Computed values

Formula & Space group & Case & Functional & Remark & Result \\
\hline
monoclinic Ca$_{2}$P$_{2}$S$_{6}$ & P2$_{1}$/c, #14 & - & DFT (r2SCAN) & - & highest LO frequency of the IR-active modes 625 cm⁻¹ \\
Na5Dy4Si4O16F & I-4 & - & DFT (r2SCAN) & signs depend on the cell's orientation & r63 (electronic contribution) 0.00 pm/V; r41 (electronic contribution) 0.00 pm/V; r13 (electronic contribution) 0.05 pm/V; r51 (electronic contribution) 0.05 pm/V \\
rhombohedral Sn$_{2}$O$_{3}$ & R$\bar{3}$, #148 & at 300 K & r²SCAN+rVV10 & - & cubic anharmonic force as a percentage of the harmonic force at classical thermal displacements 16; Γ$_{4ph}$ as a percentage of Γ$_{total}$ for heat-carrying phonons 4; percent of lattice heat conduction due to interband phonon tunneling 1 \\
cubic BaSrCaSeO$_{6}$ & F$\bar{4}$3m, #216 & - & DFT (r2SCAN) & without LO-TO splitting & ω$_{max}$(Γ) 745 cm⁻¹ \\
orthorhombic K$_{2}$MnTe$_{2}$ & Ibam, #72 & - & r²SCAN+rVV10 & - & Mn–Te nearest-neighbor distance 2.73 angstrom; K–Te nearest-neighbor distance 3.50 angstrom \\
AgCrHfS4 & Imma & at 300 K & DFT (r2SCAN) & - & phonon frequency below which 50% of the heat is carried for a grain size of 100 nm 47 cm⁻¹; phonon frequency below which 90% of the heat is carried for a grain size of 100 nm 192 cm⁻¹ \\
tetragonal NaCuSe & P4/nmm, #129 & - & DFT (r2SCAN) & - & Froehlich coupling parameter of the electron polaron 0.625; electron-polaron binding energy E$_{b}$ 14 meV; conduction-band polaron mass 0.13 mₑ; dimensionless Fröhlich hole–phonon coupling constant 1.59; E$_{bind}$ of the hole polaron 35 meV; polaron effective mass m$_{p}$* (holes) 0.96 mₑ \\
monoclinic SrLaMnN$_{4}$ & P2$_{1}$/m, #11 & - & DFT (r2SCAN) & - & position of the strongest infrared absorption band 828 cm⁻¹; IR intensity of the most intense mode 1291 km/mol; sum of infrared (IR) band intensities 5468 km/mol; highest LO frequency of the IR-active modes 918 cm⁻¹ \\
rhombohedral BaSrCoWO$_{6}$ & R3m, #160 & - & r²SCAN+U & has imaginary modes & most negative phonon frequency -59 cm⁻¹; maximum phonon wavenumber 838 cm⁻¹ \\
tetragonal AgCuZnSiTe$_{4}$ & I$\bar{4}$, #82 & - & r²SCAN+rVV10 and r²SCAN & signs depend on the cell's orientation & piezoelectric strain tensor component d$_{14}$ -0.8 pC/N; piezoelectric strain tensor component d$_{15}$ -0.6 pC/N; piezoelectric strain tensor component d$_{31}$ -0.7 pC/N; piezoelectric strain tensor component d$_{36}$ -2.0 pC/N \\
monoclinic LaY$_{2}$N$_{3}$ & C2/m, #12 & holes & HSE06+SOC & - & thermopower S with 1e+18 carriers/cm³ at 900 K 629 μV K⁻¹; thermopower S with 1e+19 carriers/cm³ at 900 K 564 μV K⁻¹; thermopower S with 1e+20 carriers/cm³ at 900 K 370 μV K⁻¹; thermopower S with 1e+21 carriers/cm³ at 900 K 189 μV K⁻¹ \\
orthorhombic K$_{2}$ZnH$_{4}$ & Pnma, #62 & electrons & HSE06+SOC & - & thermopower S with 1e+18 carriers/cm³ at 900 K -706 μV K⁻¹; thermopower S with 1e+19 carriers/cm³ at 900 K -508 μV K⁻¹; thermopower S with 1e+20 carriers/cm³ at 900 K -311 μV K⁻¹; thermopower S with 1e+21 carriers/cm³ at 900 K -126 μV K⁻¹ \\
monoclinic YSc$_{3}$O$_{6}$ & P2$_{1}$/m, #11 & at 300 K & DFT (r2SCAN) & - & median mean free path (MFP) of heat-conducting phonons 19 nm; thermal-conductivity-weighted median phonon group velocity 3.8 km s⁻¹; median heat-carrier lifetime 4.7 ps \\
orthorhombic ordered In$_{0.5}$Ga$_{0.5}$N & Pmc2$_{1}$, #26 & holes & PBEsol on HSE06 bands+SOC & - & phonon cutoff energy 85 meV \\
tetragonal ordered PbZr$_{0.5}$Ti$_{0.5}$O$_{3}$ & P4mm, #99 & - & DFT (r2SCAN) & without LO-TO splitting & ω$_{max}$(Γ) 769 cm⁻¹ \\
kermesite (Sb$_{2}$OS$_{2}$) & - & - & r²SCAN+rVV10 & - & maximum phonon wavenumber 656 cm⁻¹; highest long-wavelength LO phonon frequency ω$_{LO}$ 630 cm⁻¹; mean vibrational frequency 222 cm⁻¹; Debye temperature from the first moment of the phonon density of states 425 K; largest frequency gap in the phonon band structure 0 cm⁻¹; zero-point energy 41.2 meV atom⁻¹ \\